DFT results

trigonal Sn$_{2}$Sb$_{2}$Te$_{5}$ (space group #164) by DFT-LDA -> volume 31.0 Å³ per atom
Mo (space group Pm-3n) by r²SCAN -> resistivity at 300 K 20.6 μΩ cm [lab value: Mo (Im-3m): resistivity = 5.2 μΩ cm (293 K)]